First-principles data

[r²SCAN] Cr3B4 (space group Immm) (remark: in its own antiferromagnetic order): net magnetic moment = 0.00 μB/atom
[BLYP] Ba2EuSbO6 (space group Fm-3m): net magnetic moment = 0.60 μB/atom
[MS2] dwornikite (NiSO4·H2O) (remark: in its own antiferromagnetic order): net magnetic moment = 0.00 μB/atom
[MS2] Pb4FeSb6S14 (space group P21/c): net magnetic moment = 0.00 μB/atom